Calculated properties

At the transition-state theory on rev-vdW-DF2//r2SCAN+rVV10 level, GeH4 adsorbed on non-crystalline SiO2 with 4.1 surface OH groups per square nanometer (1.45 nm² slab cell, gas phase at 10 Pa) (remark: not checked against measurements; one patch of a glass that a learned potential made; the reference surface relaxed to a lower form; the slab has a lower form) shows a log10 of the equilibrium fractional coverage by the intact molecule, ignoring reactions (250 °C) of -8.1.

According to transition-state theory on rev-vdW-DF2//r2SCAN+rVV10, HfCl4 adsorbed on a full inhibitor layer of ethanol (bound by EtOH → C2H5O* + ½ H2; 5.9 per nm²) on clean Mo(110) (1.54 nm² slab cell, gas phase at 10 Pa) (remark: not checked against measurements; with estimated vibrations) has a log10 of the equilibrium fractional coverage by the intact molecule, ignoring reactions (250 °C) of -9.7.

According to transition-state theory on r2SCAN+rVV10, (cyclopentadienyl)tris(dimethylamido)hafnium adsorbed on a full inhibitor layer of trimethoxy(phenyl)silane (bound by SiPh(OMe)3 → SiC9H13O3* + ½ H2; 1.3 per nm²) on clean W(110) (1.48 nm² slab cell, gas phase at 10 Pa) (remark: not checked against measurements; with estimated vibrations) has a log10 of the equilibrium fractional coverage by the intact molecule, ignoring reactions (250 °C) of -4.8.

At the transition-state theory on r2SCAN+rVV10 level, hexamethyldisilazane adsorbed on bare Ru(0001) (1.01 nm² cell, gas at 10 Pa) shows a log10 of the equilibrium fractional coverage by the intact molecule, ignoring reactions (250 °C) of -3.3.